compound	system	theory	remark	monolayer height, measured from the uncoated surface's highest atom to the molecules' highest atom with H omitted [Å]
(-111) face of bare monoclinic HfO2	ordered monolayer of the sulfonic acid C6H6O3S (R-SO3H → RSO3* + H*, R = phenyl, H* on a surface anion), 2.29 molecules per nm², 1 per cell	rev-vdW-DF2	this kind of calculation missed its lab check	3.5
pristine Cu(100)	ordered monolayer of the phosphonic acid C8H19O3P (R-PO(OH)2 → RPO3* + H2, R = octyl), 4.51 molecules per nm², 2 per cell	rev-vdW-DF2	this kind of calculation missed its lab check	11.0
clean TiN(100) surface	ordered monolayer of the thiol C12H26S (R-SH → RS* + ½ H2, R = dodecyl), 4.48 molecules per nm², 2 per cell	rev-vdW-DF2	this kind of calculation missed its lab check	13.9
α-quartz SiO2(0001) with 9.7 geminal silanols per nm²	ordered monolayer of the silanetriol C11H26O4Si (O-H* + R-Si(OH)3 → O-Si(OH)2R* + H2O, R = 11-hydroxyundecyl), 4.87 molecules per nm², 1 per cell	rev-vdW-DF2	this kind of calculation missed its lab check; the silanes aren't cross-linked; includes a rearrangement of the surface	14.5